compound & space group & system & method & remark & result \\
\hline
HfFePdAl & I-4m2 & - & MS0 & - & density of states within about 0.4 eV of the Fermi energy 0.415 states/eV per atom; largest local spin magnetic moment μ$_{spin}$ 1.377 μ_B \\
BiPt$_2$Sb & P$\bar{6}$m2, #187 & neutral Pt self-interstitial (Pt$_{\mathrm{i}}$), 32-atom simulation cell & AM05 & - & density of states within about 0.4 eV of the Fermi energy 0.505 states/eV per atom \\
InPt$_3$ & P6$_3$/mmc, #194 & neutral Pt vacancy (V$_{\mathrm{Pt}}$), 24-atom simulation cell & DFT-r2SCAN & - & density of states within about 0.4 eV of the Fermi energy 0.666 states/eV per atom \\
Cu$_4$P$_2$Y & P4$_2$/mnm, #136 & - & DFT-r2SCAN & - & density of states within about 0.4 eV of the Fermi energy 0.238 states/eV per atom \\
CuLaO$_3$ & R$\bar{3}$c, #167 & Br on the Cu site (Br$_{\mathrm{Cu}}$), 1 out of 8 & r2SCAN-L & - & density of states within about 0.4 eV of the Fermi energy 0.216 states/eV per atom \\
Co$_3$Ni & Pm$\bar{3}$m, #221 & - & PBEsol+SOC & - & density of states within about 0.4 eV of the Fermi energy 1.103 states/eV per atom; largest local spin magnetic moment μ$_{spin}$ 1.660 μ_B; magnitude of the largest atomic orbital magnetic moment 0.075 μ_B \\
A15 AlMo$_3$ & Pm$\bar{3}$n, #223 & Si on the Al site (Si$_{\mathrm{Al}}$), 1 out of 8 & DFT-r2SCAN & - & density of states within about 0.4 eV of the Fermi energy 0.439 states/eV per atom \\
Ge$_3$MoSi$_3$W$_2$ & Amm2, #38 & - & N12 & - & density of states within about 0.4 eV of the Fermi energy 0.195 states/eV per atom \\
AuSrZn$_3$ & I4mm, #107 & neutral Sr vacancy (V$_{\mathrm{Sr}}$), 25-atom simulation cell & DFT-r2SCAN & - & density of states within about 0.4 eV of the Fermi energy 0.445 states/eV per atom \\
cubic Laves phase Cr$_2$Nb & - & Mg on the Nb site (Mg$_{\mathrm{Nb}}$), 1 out of 8 & optB88-vdW & - & density of states within about 0.4 eV of the Fermi energy 0.939 states/eV per atom \\
AgMgPtZr & F$\bar{4}$3m, #216 & Ta on the Zr site (Ta$_{\mathrm{Zr}}$), 1 out of 8 & r2SCAN+SOC & - & density of states within about 0.4 eV of the Fermi energy 0.576 states/eV per atom \\
YZn$_{12}$ & C2/m, #12 & Au on the Zn site (Au$_{\mathrm{Zn}}$) (site 3 of 3), 1 out of 24 & DFT-PBEsol & - & density of states within about 0.4 eV of the Fermi energy 0.235 states/eV per atom \\
Cr3Si-type AlNb$_3$ & - & Ga on the Al site (Ga$_{\mathrm{Al}}$), with 25% gallium & DFT-PBEsol & doubtful: the cells may differ in a second way, such as a distortion that only some of them made, so their differences needn't come from the stated change & density of states within about 0.4 eV of the Fermi energy 1.254 states/eV per atom \\
Sc3InC & R-3m & P substituting for C, 1 in 7 & DFT-PBEsol & - & density of states within about 0.4 eV of the Fermi energy 0.320 states/eV per atom \\
Ga$_2$Mg$_3$PdY$_3$ & P31m, #157 & - & DFT-HSE06 & - & density of states within about 0.4 eV of the Fermi energy 0.574 states/eV per atom \\
Pd8SnAs2 & P-1 & Cd substituting for Pd (13-fold site), 1 in 24 & DFT-r2SCAN & - & density of states within about 0.4 eV of the Fermi energy 0.346 states/eV per atom \\
MgRu2Ge2 & P4/mbm & - & TM & - & density of states within about 0.4 eV of the Fermi energy 0.384 states/eV per atom \\
211 MAX phase AlCTi$_2$ & - & N on the C site (N$_{\mathrm{C}}$), 1 out of 8 & HSE03 & - & density of states within about 0.4 eV of the Fermi energy 0.300 states/eV per atom \\
Ti$_5$WZn$_2$ & I4/mmm, #139 & Hf on the Ti site (Hf$_{\mathrm{Ti}}$) (next to 8 Ti, 2 W and 4 Zn), 1 out of 20 & DFT-PBEsol & - & density of states within about 0.4 eV of the Fermi energy 1.270 states/eV per atom \\
Mo₅RuAgAl & Pmm2, #25 & Sn atom occupying an Al lattice site, 1 in every 4 substituted & optPBE-vdW & - & density of states within about 0.4 eV of the Fermi energy 0.656 states/eV per atom \\
SnMoSe4 & Cm & neutral Se vacancy (next to 2 Mo and 1 Sn), 36-atom cell & DFT-HSE06 & - & density of states within about 0.4 eV of the Fermi energy 0.273 states/eV per atom \\
ScAuAl & P-62c & - & DFT-PBEsol & - & density of states within about 0.4 eV of the Fermi energy 0.455 states/eV per atom \\
AuRh$_3$Zn$_4$ & Pmmm, #47 & Ni on the Au site (Ni$_{\mathrm{Au}}$), 1 out of 4 & r2SCAN+rVV10 & - & density of states within about 0.4 eV of the Fermi energy 0.364 states/eV per atom \\
RuFe2Ga & F-43m & neutral Ru vacancy, 32-atom cell & DFT-PBEsol & - & density of states within about 0.4 eV of the Fermi energy 1.022 states/eV per atom; spin polarisation in the vicinity of the Fermi level -3.25 %; cell spin magnetic moment 39.7 μ_B; largest local spin magnetic moment μ$_{spin}$ 2.657 μ_B \\
Cu$_2$LaZn$_2$ & I4/mmm, #139 & Co on the Cu site (Co$_{\mathrm{Cu}}$), 1 out of 10 & DFT-r2SCAN & - & density of states within about 0.4 eV of the Fermi energy 0.623 states/eV per atom \\
Al$_6$CuNiPt$_2$ & P3m1, #156 & - & DFT-PBEsol & - & density of states within about 0.4 eV of the Fermi energy 0.206 states/eV per atom \\
AlAu$_2$Pd$_3$ & Cmmm, #65 & Zn on the Pd site (Zn$_{\mathrm{Pd}}$) (13-fold site), with 8.33% zinc & DFT-HSE06 & - & density of states within about 0.4 eV of the Fermi energy 0.226 states/eV per atom \\
cubic Laves phase Cr$_2$Ti & - & - & DFT (LDA) & - & density of states within about 0.4 eV of the Fermi energy 0.689 states/eV per atom \\
Al$_2$Ir$_2$Mn$_3$Ti & P$\bar{4}$m2, #115 & - & DFT-r2SCAN & doubtful & density of states within about 0.4 eV of the Fermi energy 0.725 states/eV per atom; spin polarisation in the vicinity of the Fermi level -49.20 %; largest local spin magnetic moment μ$_{spin}$ 3.470 μ_B \\
As$_2$BiLa$_4$Se & P2/m, #10 & neutral As-on-Se antisite defect (As$_{\mathrm{Se}}$), 32-atom simulation cell & r2SCAN+D3(BJ) & - & density of states within about 0.4 eV of the Fermi energy 0.275 states/eV per atom \\
Pb4ZnSnHg2Te8 & C2/m & - & v2-sregTM & - & density of states within about 0.4 eV of the Fermi energy 0.269 states/eV per atom \\
Nb2Ir9Rh & P4/mmm & Au substituting for Ir (site 2 of 4), 11.1% Au & DFT-HSE06 & - & density of states within about 0.4 eV of the Fermi energy 0.614 states/eV per atom \\